- (2×1)-reconstructed silicon (100) surface with one fluorine atom bonded to each dimer atom, one impact of a neutral 50 eV Ar atom, incidence angle 75° to the normal, impact parameters 0.63 Å (F, 1.5 Å above the top) and 1.83 Å (F, 1.5 Å above the top), 0 K, depth zero at the highest host atom, positive inward, negative outward: r2SCAN molecular dynamics (remark: one trajectory, not a mean) projectile depth after 0.8 fs -4.70 Å, projectile depth after 5 fs -4.53 Å, projectile depth after 9.2 fs -4.37 Å, projectile depth after 13.4 fs -4.20 Å, projectile depth after 17.6 fs -4.03 Å, projectile depth after 21.7 fs -3.86 Å